Computed values

monoclinic Y4Ge5Si2 in P2/m, #10 / r2SCAN / elastic constant (C11) 137 GPa / elastic constant (C12) 48.8 GPa / elastic constant (C13) 62.2 GPa / elastic constant (C22) 152 GPa / elastic constant (C23) 55.1 GPa / elastic constant (C33) 130 GPa
trigonal RhCu2 in P-3m1, #164 / r2SCAN / elastic constant (C11) 343 GPa / elastic constant (C12) 141 GPa / elastic constant (C13) 121 GPa / elastic constant (C33) 324 GPa / elastic constant (C44) 65.2 GPa / elastic constant (C14) -30.9 GPa
monoclinic La3Ni2Si4 in C2/m, #12 / r2SCAN / elastic constant (C44) 48.6 GPa / elastic constant (C55) 55.7 GPa / elastic constant (C66) 52.7 GPa / elastic constant (C15) -8.0 GPa / elastic constant (C25) -6.6 GPa / elastic constant (C35) -11.1 GPa
rhombohedral MgIn2Se4 in R-3m, #166 / r²SCAN+rVV10 / elastic constant (C11) 73.4 GPa / elastic constant (C12) 32.3 GPa / elastic constant (C13) 15.5 GPa / elastic constant (C33) 48.4 GPa / elastic constant (C44) 10.2 GPa / elastic constant (C14) -2.9 GPa
rhombohedral PbNiF6 in R-3, #148 / r²SCAN+U / elastic constant (C15) -3.2 GPa
CaPt2AlSn in P4/nmm / r2SCAN / elastic constant (C11) 114 GPa / elastic constant (C12) 77.3 GPa / elastic constant (C13) 107 GPa / elastic constant (C33) 161 GPa / elastic constant (C44) 36.2 GPa / elastic constant (C66) 9.6 GPa
La2BiO2 in I4/mmm / r2SCAN / elastic constant (C11) 115 GPa / elastic constant (C12) 54.1 GPa / elastic constant (C13) 37.0 GPa / elastic constant (C33) 95.5 GPa / elastic constant (C44) 24.2 GPa / elastic constant (C66) 47.8 GPa
orthorhombic ZrTi4In in Cmmm, #65 / r2SCAN / elastic constant (C11) 120 GPa / elastic constant (C12) 88.7 GPa / elastic constant (C13) 83.8 GPa / elastic constant (C22) 121 GPa / elastic constant (C23) 95.0 GPa / elastic constant (C33) 129 GPa
monoclinic CoPtO4 in P21/c, #14 / r²SCAN+U / elastic constant (C44) 147 GPa / elastic constant (C55) 126 GPa / elastic constant (C66) 169 GPa / elastic constant (C15) 41.3 GPa / elastic constant (C25) -41.6 GPa / elastic constant (C35) 34.8 GPa
tetragonal V2CoNi in P4/mmm, #123 / r2SCAN / elastic constant (C11) 336 GPa / elastic constant (C12) 107 GPa / elastic constant (C13) 158 GPa / elastic constant (C33) 361 GPa / elastic constant (C44) 131 GPa / elastic constant (C66) 23.0 GPa
Ba2Cu2GaF12 in P-1 / r2SCAN / elastic constant (C11) 98.4 GPa / elastic constant (C12) 53.4 GPa / elastic constant (C13) 47.8 GPa / elastic constant (C22) 116 GPa / elastic constant (C23) 49.7 GPa / elastic constant (C33) 85.7 GPa
monoclinic LaHo3S6 in P21/m, #11 / r2SCAN / elastic constant (C46) -1.1 GPa
monoclinic LaCuZnFeO6 in Pc, #7 / r²SCAN+U / elastic constant (C44) 35.0 GPa / elastic constant (C55) 72.2 GPa / elastic constant (C66) 24.8 GPa / elastic constant (C15) -48.0 GPa / elastic constant (C25) -16.9 GPa / elastic constant (C35) -12.8 GPa
monoclinic K3GdAs2S8 in C2/c, #15 / r²SCAN+rVV10 / elastic constant (C46) 0.3 GPa
tetragonal La4BiTe3 in I4/mmm, #139 / r²SCAN+rVV10 / elastic constant (C11) 149 GPa / elastic constant (C12) 13.8 GPa / elastic constant (C13) 13.2 GPa / elastic constant (C33) 151 GPa / elastic constant (C44) 14.2 GPa / elastic constant (C66) 14.2 GPa
monoclinic Ga4Al2Bi in C2/m, #12 / r2SCAN / elastic constant (C11) 82.7 GPa / elastic constant (C12) 43.7 GPa / elastic constant (C13) 59.5 GPa / elastic constant (C22) 83.2 GPa / elastic constant (C23) 44.2 GPa / elastic constant (C33) 83.7 GPa
SrNiPtAl5 in Imm2 / r2SCAN / elastic constant (C11) 158 GPa / elastic constant (C12) 61.3 GPa / elastic constant (C13) 36.2 GPa / elastic constant (C22) 176 GPa / elastic constant (C23) 58.3 GPa / elastic constant (C33) 137 GPa
C12H12N2O3S in P-1 / r²SCAN+rVV10 / elastic constant (C11) 22.7 GPa / elastic constant (C12) 7.7 GPa / elastic constant (C13) 9.2 GPa / elastic constant (C22) 19.2 GPa / elastic constant (C23) 12.3 GPa / elastic constant (C33) 24.4 GPa
Y6Ni2Al in Immm / r2SCAN / elastic constant (C44) 29.9 GPa / elastic constant (C55) 20.5 GPa / elastic constant (C66) 28.8 GPa
TiNbVMo in F-43m / r2SCAN / elastic constant (C11) 271 GPa / elastic constant (C12) 112 GPa / elastic constant (C44) 47.0 GPa
cubic Ir3Ge7 in Im-3m, #229 / r2SCAN / elastic constant (C11) 292 GPa / elastic constant (C12) 98.8 GPa / elastic constant (C44) 104 GPa
orthorhombic Zr4Ni3Ir in Pmm2, #25 / r2SCAN / elastic constant (C44) 75.6 GPa / elastic constant (C55) 10.9 GPa / elastic constant (C66) 75.8 GPa
orthorhombic Ca2CuAu2 in Immm, #71 / r2SCAN / elastic constant (C44) 23.0 GPa / elastic constant (C55) 17.6 GPa / elastic constant (C66) 44.5 GPa
La3PdSi3 in Imm2 / r2SCAN / elastic constant (C11) 115 GPa / elastic constant (C12) 52.0 GPa / elastic constant (C13) 54.1 GPa / elastic constant (C22) 115 GPa / elastic constant (C23) 43.2 GPa / elastic constant (C33) 125 GPa